Calculated properties

With r2SCAN+SOC, we obtain for neutral Mg on the In site (MgIn) (next to 4 In and 8 Mg) in Mg4In3Ga2 [C2/m] (36-atom host supercell) a density of states within about 0.4 eV of the Fermi energy of 0.357 states/eV per atom. With HSE06, we obtain for Y2Zn6Ge3(10-10) [P-62m] (film 19.4 angstroms in thickness) a computed bandgap energy of 0.00 eV. With GGA-PBEsol, we obtain for a (100) film of Co2Pd2Ni5 (about 10 Å thick (on the ordered crystal's own axes), with Pt for the outermost Co) a total magnetic moment per atom of 0.72 Bohr magnetons per atom. Calculations on AlSn4(001) [Ccce] (film 9.9 angstroms in thickness) with r²SCAN yield a work function of 4.28 eV. Calculations on Re substituting for Ge in Ge2N2O [Cmc21] (25% Re) with GW (G0W0@r2SCAN) (remark: doubtful) yield a computed largest eigenvalue gap in the neighborhood of the Fermi level of 1.723 eV. With SCAN, we obtain for B4AlSb2PAs2 [Imm2] a conduction-band effective mass of 0.29 m_0. Calculations on MnSc2FeO6 [R-3] with GGA-PBEsol (remark: not the ground state) yield a mean atomic volume of 10.5 Å^3/atom. With r²SCAN, we obtain for the (100) surface of TiNbMoCo [Imm2] (9.6 Å film) a computed bandgap energy of 0.00 eV.